According to ωB97X-D3(BJ), the transition state of the gas-phase ligand exchange PtH(CH3)2Cp + SiH4 → PtH2(CH3)Cp + SiH3CH3 (singlet PES) has a r_Pt–C (breaking bond) of 2.26 Å, a MBO(Pt–C) for the breaking bond of 0.46, a r_Si–H (breaking bond) of 1.77 Å, a MBO(Si–H) for the breaking bond of 0.51, a forming Pt–H bond length of 1.75 Å and a BO_Mayer(Pt–H) of the forming bond of 0.41.

At the ωB97X-D3(BJ) level, the gas-phase reaction Pt(CH3)2(cod) + AlI3 → Pt(CH3)I(cod) + Al(CH3)I2 (cod: 1,5-cyclooctadiene) shows a reacting Pt-C bond length in reactant 1 of 2.06 Å, a Mayer bond index for the Pt-C bond that reacts in the first reactant of 0.93, a Pt partial charge in the first reactant (Hirshfeld scheme) of 0.36 e, an Al–I interatomic distance for the bond undergoing reaction in the second reactant of 2.43 Å, a Mayer bond index for the Al-I bond that reacts in the second reactant of 1.29 and a Hirshfeld charge on Al in the second reactant of 0.35 e.

According to ωB97X-D3(BJ), an intermediate of the gas-phase protolysis Pt(MeCp)(CH3)2I + HI → Pt(MeCp)(CH3)I2 + CH4 (singlet electronic state, Pt still bonded to C and H newly bonded to C, no other reacting bonds present) has a platinum–carbon distance for the bond that the reaction cleaves of 2.51 Å, a Mayer bond index of the Pt-C bond that the reaction cleaves of 0.36, a hydrogen–iodine distance for the bond that the reaction cleaves of 2.83 Å, a Mayer bond index of the H-I bond that the reaction cleaves of 0.11, a r_Pt–I (bond formed during the reaction) of 3.97 Å and a MBO(Pt–I) for the bond formed during the reaction of 0.13.

According to ωB97X-D3(BJ), the transition state of the gas-phase ligand exchange PtH(MeCp)(CH3)2 + AlH3 → PtH2(MeCp)(CH3) + AlH2(CH3) (singlet path, step 2 of 2) has a platinum–carbon distance for the bond that the reaction cleaves of 2.65 Å, a Mayer bond index of the Pt-C bond that the reaction cleaves of 0.18, an aluminum–hydrogen distance for the bond that the reaction cleaves of 1.87 Å, a Mayer bond index of the Al-H bond that the reaction cleaves of 0.30, a r_Pt–H (bond formed during the reaction) of 1.62 Å and a MBO(Pt–H) for the bond formed during the reaction of 0.56.